DFT results

- rocksalt magnesium monoxide, F_O–F_O, charge +1, spin 1/2, about D2h symmetry, nucleus: Mg with 5 O at 2.04 to 2.10 Å and 1 F at 2.19 Å, 3.09 Å from the atom with the most spin, mean of 4 alike: r2SCAN on HSE06 geometries (remark: this charge is never the stable one; the isotropic part lacks core polarization) ²⁵Mg isotropic hyperfine coupling constant -9.45 MHz, axial component b of the ²⁵Mg hyperfine tensor (A∥ = A_iso + 2b) -0.32 MHz